- W-doped Σ11 (332)[1-10] symmetric tilt grain boundary in bcc Mo, Mo-site substitution, d = 1.9 Å from the GB plane, GB area per solute 0.93 nm²: DFT (r2SCAN) (remark: this method missed its lab check) segregation energy from a substitutional site in bulk Mo (negative if bound) 0.07 eV